crystal & symmetry & system & method & remark & dislocation core energy difference from the r2SCAN lowest-energy core reconstruction [eV/Å] \\
\hline
aluminium arsenide & F$\bar{4}$3m, no. 216 & perfect 0° (screw) dislocation, Burgers vector 1/2⟨110⟩, line along ⟨110⟩, core structure: shuffle set, in the middle of a six-membered ring, dipole array with cores 20 Å apart & DFT (r2SCAN) & this method missed its lab check; the lowest core is split in two, so its energy depends on the cell; the structures' cores lie at unlike spacings & 0.019 \\